{"compound": "AuIrTi6", "space_group": "Pm-3", "system": "+3% uniaxial strain along [001], other dimensions held", "method": "PBE", "D(E) averaged from about 0.2 eV below to about 0.2 eV above E_F [states/eV per atom]": 1.272}
{"compound": "Ag3CY", "space_group": "Pm-3m", "method": "LDA", "volume per atom [Å^3/atom]": 16.4}
{"compound": "In8SSe7", "space_group": "Pm", "method": "PET-OMAD-S+D3(BJ) (machine-learned potential)", "volume per atom [Å^3/atom]": 27.0}
{"compound": "CoNa2O4Sn", "space_group": "C2/m", "method": "r²SCAN+rVV10", "magnetization M [μB/atom]": 0.38}